{"formula": "PaMn2", "sg": "Fd-3m, No. 227", "xc": "r²SCAN", "total magnetic moment per atom [μ_B/atom]": 1.35}
{"formula": "caesium aluminate", "sg": "Cmce, No. 64", "xc": "r2SCAN0", "total magnetic moment per atom [μ_B/atom]": 0.00}
{"formula": "LaGaGeO5", "sg": "P-1, No. 2", "xc": "r²SCAN", "total magnetic moment per atom [μ_B/atom]": 0.00}
{"formula": "dimercury diiodide", "sg": "P63/mmc, No. 194", "xc": "HSE06+D3", "total magnetic moment per atom [μ_B/atom]": 0.00}